- magnesium aluminate spinel, hydrogen incorporated on the oxygen sublattice (HO), using elemental reference phases for the atomic chemical potentials: r2SCAN with HSE06 band edges (remark: not checked against measurements) defect formation energy E^f for a mid-gap Fermi level 4.99 eV, ground-state defect charge for EF − EV = Eg/2 1 e